With r2SCAN+rVV10 with HSE06 band edges, we obtain for the F-43m cadmium sulfide (111)B/R-3c chromia(0001) heterojunction, fit 2 a VBO (CdS relative to Cr2O3) of 0.259 eV and a CBO (CdS relative to Cr2O3) of -2.18 eV.
Calculations on the P-3m1 BaMg2P2(10-11)/F-43m zinc telluride (100) heterojunction with r2SCAN+rVV10 with HSE06 band edges yield a VBO (BaMg2P2 relative to ZnTe) of -0.284 eV and a CBO (BaMg2P2 relative to ZnTe) of -0.561 eV.
Calculations on the C2/c Y2MoO6(100)/Pnma Ba3GeO(010) heterojunction with r2SCAN+rVV10 with HSE06 band edges yield a VBO (Y2MoO6 relative to Ba3GeO) of -2.84 eV and a CBO (Y2MoO6 relative to Ba3GeO) of -0.0940 eV.
Calculations on R-3m B6As(10-11) on Fm-3m CaTe(100) with r2SCAN+rVV10 with HSE06 band edges yield a VBO (B6As relative to CaTe) of 0.174 eV and a CBO (B6As relative to CaTe) of 1.54 eV.
Calculations on the I41/amd zirconium silicate (100)/Fm-3m thallium hexachloroplatinate (111) heterojunction with r2SCAN+rVV10 with HSE06 band edges yield a VBO (ZrSiO4 relative to Tl2PtCl6) of -1.22 eV and a CBO (ZrSiO4 relative to Tl2PtCl6) of 2.71 eV.
With r2SCAN+rVV10 with HSE06 band edges, we obtain for R-3m BaSiF6(10-10) on R-3c Al2O3(01-12), fit 2 a VBO (BaSiF6 relative to Al2O3) of -2.90 eV and a CBO (BaSiF6 relative to Al2O3) of -0.785 eV.
Calculations on F-43m ZnSe(100) on P21/c NdS2(100) with r2SCAN+rVV10 with HSE06 band edges (remark: 4f levels left out) yield a VBO (ZnSe relative to NdS2) of 0.406 eV and a CBO (ZnSe relative to NdS2) of 1.73 eV.
Calculations on the F-43m gallium nitride (110)/Pm-3m rubidium calcium fluoride (110) heterojunction with r2SCAN+rVV10 with HSE06 band edges yield a VBO (GaN relative to RbCaF3) of 4.02 eV and a CBO (GaN relative to RbCaF3) of -1.69 eV.
Calculations on the Fm-3m scandium nitride (100)/I4/mmm Ba2HfS4(001) heterojunction with r2SCAN+rVV10 with HSE06 band edges yield a VBO (ScN relative to Ba2HfS4) of 1.31 eV and a CBO (ScN relative to Ba2HfS4) of 0.614 eV.
With r2SCAN+rVV10 with HSE06 band edges, we obtain for the P-43m copper niobium sulfide (100)/I-42m Cu2HgGeS4(001) heterojunction a VBO (Cu3NbS4 relative to Cu2HgGeS4) of -0.691 eV and a CBO (Cu3NbS4 relative to Cu2HgGeS4) of 0.804 eV.
Calculations on the Pnma calcium titanate (010)/Cmce Bi2TeO6(010) heterojunction with r2SCAN+rVV10 with HSE06 band edges yield a VBO (CaTiO3 relative to Bi2TeO6) of -0.0958 eV and a CBO (CaTiO3 relative to Bi2TeO6) of 0.865 eV.
With r2SCAN+rVV10 with HSE06 band edges, we obtain for the P21/m Bi2In4S9(001)/F-43m gallium arsenide (110) heterojunction a VBO (Bi2In4S9 relative to GaAs) of -1.19 eV and a CBO (Bi2In4S9 relative to GaAs) of -0.187 eV.
Calculations on the Aea2 Si2CN4(100)/F-43m titanium cobalt antimonide (110) heterojunction with r2SCAN+rVV10 with HSE06 band edges yield a VBO (Si2CN4 relative to TiCoSb) of -1.97 eV and a CBO (Si2CN4 relative to TiCoSb) of 2.39 eV.
With r2SCAN+rVV10 with HSE06 band edges, we obtain for the Fm-3m calcium fluoride (110)/Fd-3m germanium(110) heterojunction, fit 2 a VBO (CaF2 relative to Ge) of -6.57 eV and a CBO (CaF2 relative to Ge) of 2.26 eV.
With r2SCAN+rVV10 with HSE06 band edges, we obtain for the P2/c magnesium tungstate (110)/R-3c indium fluoride (10-14) heterojunction a VBO (MgWO4 relative to InF3) of 1.78 eV and a CBO (MgWO4 relative to InF3) of 0.151 eV.
Calculations on Pnma NdBO3(101) on R-3c Al2O3(01-12) with r2SCAN+rVV10 with HSE06 band edges (remark: 4f levels left out) yield a VBO (NdBO3 relative to Al2O3) of -0.304 eV and a CBO (NdBO3 relative to Al2O3) of -2.08 eV.